{"formula": "cubic TlHo", "sg": "Pm-3m, No. 221", "xc": "PBE", "theoretical density [g/cm³]": 11.32, "formation energy ΔEcp relative to the most competing phases [meV/atom]": -17, "total DOS at the Fermi energy [per eV per atom]": 0.83}
{"formula": "Pb2MgIrO6", "sg": "C2/m", "xc": "r2SCAN", "E_form [eV per atom]": -1.4}
{"formula": "monoclinic InPt2Y2", "sg": "C2/c, No. 15", "case": "no spin", "xc": "r2SCAN", "E_form [eV per atom]": -1.1}
{"formula": "perovskite CoGdO3", "xc": "r2SCAN", "net magnetic moment μ [μ_B/atom]": 1.4}
{"formula": "GdFeO3-type lanthanum vanadite", "xc": "r2SCAN linear response", "energy width of the spin-wave dispersion from a linear-response (LR) calculation [meV]": 98, "Curie-Weiss temperature from linear response [K]": -10, "spin-wave velocity vsw from linear-response theory [km s⁻¹]": 23.6, "T_N^MFA (linear response) [K]": 241, "experimental value": "Curie-Weiss temperature -665 K"}
{"formula": "monoclinic Fe4TmBaO7", "sg": "C2, No. 5", "xc": "r2SCAN+U", "remark": "4f moments left out", "net magnetic moment μ [μ_B/atom]": 0.0}
{"formula": "Sr4Mn4O11", "sg": "Cmmm", "xc": "r2SCAN+U", "E_form [eV per atom]": -2.6}
{"formula": "triclinic Zr3N3ICl3", "sg": "P-1, No. 2", "xc": "r2SCAN+rVV10", "theoretical density [g/cm³]": 4.13, "formation energy ΔEcp relative to the most competing phases [meV/atom]": 32, "cohesive energy Ec [eV per atom]": 5.72}
{"formula": "hexagonal PtPd2K3Cs3", "sg": "P-62m, No. 189", "xc": "PBE", "net magnetic moment μ [μ_B/atom]": 0.0}
{"formula": "LuMoB4", "sg": "Cmmm", "xc": "r2SCAN", "E_form [eV per atom]": -0.7}
{"formula": "orthorhombic Ni2Ba2GeP", "sg": "Pnma, No. 62", "xc": "r2SCAN+rVV10", "net magnetic moment μ [μ_B/atom]": 0.0}
{"formula": "Cu3Co3O8", "sg": "C2221", "xc": "r2SCAN", "E_form [eV per atom]": -1.0}
{"formula": "tetragonal SnIn2Na2S6", "sg": "I-42d, No. 122", "xc": "r2SCAN+rVV10", "theoretical density [g/cm³]": 3.32, "formation energy ΔEcp relative to the most competing phases [meV/atom]": 80, "cohesive energy Ec [eV per atom]": 3.56}
{"formula": "orthorhombic PtK2O2", "sg": "Immm, No. 71", "xc": "r2SCAN", "mean atomic volume [Å^3/atom]": 16}
{"formula": "FeVO3(OH)", "sg": "Cc", "xc": "HSE06", "net magnetic moment μ [μ_B/atom]": 0.0}
{"formula": "hexagonal Co2Mn3Si3", "sg": "P6_3/mcm, No. 193", "xc": "r2SCAN+rVV10", "largest site-resolved magnetic moment [μB]": 3.15, "μ0M [T]": 1.27, "Fermi-level spin polarization magnitude [%]": 13, "energy of the lowest non-ferromagnetic order relative to the ferromagnetic state [meV per magnetic atom]": 47}
{"formula": "monoclinic Ca2Ge3O8", "sg": "C2/m, No. 12", "xc": "HSE06", "calculated E_gap [eV]": 5.1}
{"formula": "monoclinic WPb2BaO6", "sg": "P2_1/m, No. 11", "xc": "r2SCAN", "G [GPa]": 14.5, "Young's modulus [GPa]": 36}
{"formula": "tetragonal manganese nickel nitride", "sg": "I4/mcm, No. 140", "xc": "r2SCAN", "net magnetic moment μ [μ_B/atom]": 0.0}
{"formula": "hexagonal SnHgSr", "sg": "P6_3mc, No. 186", "xc": "PBE", "theoretical density [g/cm³]": 7.53, "formation energy ΔEcp relative to the most competing phases [meV/atom]": -43, "cohesive energy Ec [eV per atom]": 2.21, "total DOS at the Fermi energy [per eV per atom]": 0.16}
{"formula": "monoclinic PuK3Rb2Cl8", "sg": "C2/m, No. 12", "xc": "r2SCAN+rVV10", "E_form [eV per atom]": -2.3}
{"formula": "Cs2RbAlBr6", "sg": "Fm-3m", "xc": "r2SCAN+rVV10", "E_form [eV per atom]": -1.7}
{"formula": "orthorhombic VSnO4", "sg": "Cmmm, No. 65", "xc": "r2SCAN+U", "E_form [eV per atom]": -2.2}
{"formula": "monoclinic Hf5Bi2S13", "sg": "C2/m, No. 12", "xc": "r2SCAN+rVV10", "theoretical density [g/cm³]": 6.00, "formation energy ΔEcp relative to the most competing phases [meV/atom]": 54, "cohesive energy Ec [eV per atom]": 5.34}